With r2SCAN ΔSCF on r2SCAN+rVV10 geometries, we obtain for a surface W atom (bonded to 10 W, and to C of the adsorbate; 0.1 Å above the adsorbate-free surface's top heavy atom; one of 2 alike) beside intact adsorbed CoCp(CO)2 on clean W(110) (adsorbed at an areal density of 0.88/nm²) (remark: its lab check passed, but had no case like this; at best metastable, as a reacted form is lower) a W 4f7/2 core-level binding energy (CLBE, Fermi-level reference, aligned to one measured peak) of 31.37 eV, a W 4f7/2 core-level shift with respect to the substrate line of -0.02 eV, an initial-state component of the W 4f7/2 binding energy shift with respect to the substrate line of 0.13 eV and a final-state term of ΔE_B(W 4f7/2) relative to the substrate peak of -0.15 eV.